Computed values

At the r²SCANh level, Zn16GeSi7O32 in I-4 shows a bandgap calculated with spin–orbit coupling (SOC) of 4.27 eV, a ρ of 4.78 g/cm^3 and an energy above the convex hull of competing phases of 17 meV atom⁻¹.